Task: estimate the r²SCAN on r²SCAN+rVV10 geometries result for a surface Cu atom (bonded to H and 9 Cu; level with the adsorbate-free surface's top heavy atom; one of 2 alike) beside the adsorbed product of the step OH* → O* + H* (earlier: OH is adsorbed alone) on pristine copper (111) substrate (θ = 1.14 nm⁻²) (remark: the product may have lower forms).
Answer: ground-state QTAIM charge of Cu 0.07 e and QTAIM charge of Cu in the presence of the core hole, including the hole's charge 0.56 e